{"compound": "fcc Pt", "system": "ε_biax = +1.5% in the (001) plane", "method": "r2SCAN", "phonon-limited resistivity at 300 K [μΩ cm]": 11, "observed": "unstrained Pt (Fm-3m): resistivity 9.81 μΩ cm (bulk)"}
{"compound": "HfSnO4", "space_group": "I4_1/amd, #141", "method": "PBEsol", "volume [Å³/atom]": 13}